Computed values

Calculations on Fr₂BaSrF₆ in #225 (biaxial ε∥ = +1%, (111) plane) with PET-MAD-S 1.6 (machine-learned potential) yield an E_strain of 0.652 meV atom⁻¹ and a mean in-plane stress (negative in compression) of 0.427 GPa. Calculations on K3AlP2 in Ibam (+1.6% biaxial strain in the (001) plane) with PET-MAD-S 1.6 (machine-learned potential) yield an E_strain of 2.101 meV atom⁻¹ and a mean in-plane stress (negative in compression) of 0.692 GPa. With optB88-vdW, we obtain for sellaite (magnesium difluoride) ([001]–[110] shear strain: +3%) an E_strain of 1.663 meV atom⁻¹ and a shear stress τ of 1.544 GPa. Calculations on InAlP₂ in #156 (+3% (0001) biaxial strain, out-of-plane dimension fixed) with PBEsol+D3(BJ) yield an E_strain of 22.41 meV atom⁻¹ and a mean in-plane stress (negative in compression) of 4.971 GPa. With PET-MAD-S 1.6 (machine-learned potential), we obtain for InGa3P2Sb2 in P-4m2 (-2% biaxial strain in the (001) plane) an E_strain of 5.948 meV atom⁻¹ and a mean in-plane stress (negative in compression) of -1.886 GPa. With DFT-r2SCAN, we obtain for InB3N4 in Cm (+0.5% biaxial strain in the (001) plane) an E_strain of 0.631 meV atom⁻¹ and a mean in-plane stress (negative in compression) of 2.678 GPa. With DFT-PBEsol, we obtain for K₄IBrCl₂F₄ in #38 (biaxial ε∥ = -4.5%, (001) plane) an E_strain of 8.416 meV atom⁻¹ and a mean in-plane stress (negative in compression) of -1.305 GPa. With PET-OMat-S (machine-learned potential), we obtain for CeCuGe in #194 (biaxial ε∥ = -1.6%, (0001) plane) an E_strain of 3.706 meV atom⁻¹ and a mean in-plane stress (negative in compression) of -1.887 GPa. With DFT-PBEsol, we obtain for Sc₂AlN₃ in #164 (biaxial ε∥ = -0.5%, (0001) plane) an E_strain of 0.901 meV atom⁻¹ and a mean in-plane stress (negative in compression) of -2.750 GPa. With CHGNet 0.3.0 (machine-learned potential), we obtain for HgIn₄Sb₄S in #160 (-1% strain applied along the [1-100] axis) an E_strain of -0.164 meV atom⁻¹ and a uniaxial stress (tension positive) of -0.045 GPa. Calculations on sodium metagallate (NaGaO₂) in #166 (+3% (0001) biaxial strain, out-of-plane dimension fixed) with DFT-r2SCAN yield an E_strain of 21.71 meV atom⁻¹ and a mean in-plane stress (negative in compression) of 10.64 GPa. Calculations on greenockite (cadmium(II) sulfide) (+0.5% strain applied along the [1-100] axis) with rSCAN yield an E_strain of 0.090 meV atom⁻¹ and a uniaxial stress (tension positive) of 0.248 GPa. With rigid-ion Morse (force field), we obtain for calcium metastannate (CaSnO₃) in #148 (-3% strain along [11-20], no Poisson relaxation) an E_strain of 9.541 meV atom⁻¹ and a uniaxial stress (tension positive) of -7.709 GPa. Calculations on CNH₆F in #160 (+1.5% (0001) biaxial strain, out-of-plane dimension fixed) with DFT (LDA) yield an E_strain of 0.487 meV atom⁻¹ and a mean in-plane stress (negative in compression) of 1.315 GPa. Calculations on Cs5AgCl4 in I4/mmm (+0.8% uniaxial strain along [001]) with PBEsol+D3(BJ) yield an E_strain of 0.241 meV atom⁻¹ and a uniaxial stress (tension positive) of 0.294 GPa. Calculations on MgZnO2 in P-3m1 (-0.5% uniaxial strain along [0001]) with PET-OMat-S (machine-learned potential) yield an E_strain of 0.209 meV atom⁻¹ and a uniaxial stress (tension positive) of -1.324 GPa. Calculations on rock-salt calcia in #225 (biaxial ε∥ = -2%, (111) plane) with AM05 yield an E_strain of 8.520 meV atom⁻¹ and a mean in-plane stress (negative in compression) of -5.151 GPa. With MACE-MPA-0 (machine-learned potential), we obtain for CdSb2 in I4122 (+0.75% biaxial strain in the (110) plane) an E_strain of 0.693 meV atom⁻¹ and a mean in-plane stress (negative in compression) of 0.433 GPa. Calculations on rhombohedral germanium(II) telluride (biaxial ε∥ = +0.5%, (0001) plane) with PET-MAD-S 1.6 (machine-learned potential) yield an E_strain of 0.325 meV atom⁻¹ and a mean in-plane stress (negative in compression) of 0.378 GPa. Calculations on Mg₂STe in #156 (biaxial ε∥ = +2.25%, (0001) plane) with rSCAN yield an E_strain of 6.231 meV atom⁻¹ and a mean in-plane stress (negative in compression) of 1.631 GPa. Calculations on Ba2Nb2O7 in C2/m (+3% uniaxial strain along [010], other dimensions held) with mBEEF yield an E_strain of 3.093 meV atom⁻¹ and a uniaxial stress (tension positive) of 1.995 GPa. With DFT-PBEsol, we obtain for Cd2SeTe in R3m (+1% uniaxial strain along [0001]) an E_strain of 0.519 meV atom⁻¹ and a uniaxial stress (tension positive) of 0.548 GPa. With rSCAN, we obtain for half-Heusler TaIrGe (biaxial ε∥ = -1%, (110) plane) an E_strain of 4.309 meV atom⁻¹ and a mean in-plane stress (negative in compression) of -3.794 GPa. With DFT-r2SCAN, we obtain for MgY₂F₈ in #12 (+1.5% strain applied along the [010] axis) an E_strain of 1.707 meV atom⁻¹ and a uniaxial stress (tension positive) of 2.813 GPa. Calculations on Ta₄NiIr₇ in #12 (biaxial ε∥ = -1%, (001) plane) with PET-OMat-S (machine-learned potential) yield an E_strain of 4.803 meV atom⁻¹ and a mean in-plane stress (negative in compression) of -5.177 GPa. Calculations on Mg2Hg2Se3Te in P3m1 (-1% biaxial strain in the (0001) plane) with SevenNet-l3i5+D3(BJ) (machine-learned potential) yield an E_strain of 1.321 meV atom⁻¹ and a mean in-plane stress (negative in compression) of -0.724 GPa. Calculations on K₂HfCl₂I₄ in #12 (+2.4% strain along [001], no Poisson relaxation) with DFT-PBEsol yield an E_strain of 1.451 meV atom⁻¹ and a uniaxial stress (tension positive) of 0.508 GPa. Calculations on MgZn₃S₂Se₂ in #160 (+1% strain applied along the [0001] axis) with DFT (LDA) yield an E_strain of 0.694 meV atom⁻¹ and a uniaxial stress (tension positive) of 1.065 GPa. With AM05, we obtain for MgCd₃S₃Se in #156 (biaxial ε∥ = +2.4%, (0001) plane) an E_strain of 7.881 meV atom⁻¹ and a mean in-plane stress (negative in compression) of 2.075 GPa. With revTPSS, we obtain for tetragonal zircon bismuth orthovanadate in #141 (biaxial ε∥ = -0.8%, (001) plane) an E_strain of 1.431 meV atom⁻¹ and a mean in-plane stress (negative in compression) of -1.639 GPa. With Tersoff (force field), we obtain for 8H-carborundum (+3% strain along [1-100], no Poisson relaxation) an E_strain of 13.61 meV atom⁻¹ and a uniaxial stress (tension positive) of 13.79 GPa. Calculations on SnCl2 in C2/m (+2.4% biaxial strain in the (100) plane) with r2SCAN+rVV10 yield an E_strain of 2.619 meV atom⁻¹ and a mean in-plane stress (negative in compression) of 0.667 GPa.